Computed values

Compound & Symmetry & Method & ρλ figure of merit along the worst transport axis [×10⁻¹⁶ Ω m²] \\
\hline
Li3Ir2Ga3 & R3m & DFT (r2SCAN) & 23.3 \\